compound  symmetry  case  functional  onset of strong absorption (10 per μm) [eV]  reflectance at 589 nm [%]  refractive index at 589 nm  extinction coefficient at 589 nm  refractive index at 193 nm  extinction coefficient at 193 nm
Ag1 Ca2 Cu1 F2 S2  P4̄m2  in the Sr₂AgCuS₂F₂ lattice  DFT-HSE06  3.945  15.99  2.333  0.014  2.318  1.262